Formula, System, Theory, Remark, Result
In-Zn-O in the amorphous phase (In:Zn at. ratio 1:1), "O atom (bonded to 2 In and 2 Zn; 3.74 Å from the defect) at interstitial H (charge -1; as a hydroxyl; nearest metals In at 2.5 Å, In at 2.7 Å, In at 2.8 Å, In at 2.8 Å and In at 3.1 Å)", r2SCAN meta-GGA, "not checked against measurements; a learned potential made the glass; it may ionize in a larger cell; metals trap two of the electrons, and in HSE06 such forms are almost never as stable as charge +1; without the cell's charged background, about 0.2 eV higher per unit of positive charge; with the core hole its sign may differ", "O 1s binding energy shift without final-state effects, relative to the O average in the defect-free film -0.48 eV; initial-state ΔBE(O 1s) vs. the same atom without the defect -0.19 eV"
single Sn adatom on clean MgO(100), -, DFT (PBEsol), the same calculation in r2SCAN+rVV10 missed its lab check on metal adatoms, "adatom adsorption energy E_ads (gas-phase atom as zero, negative if bound) -1.396 eV"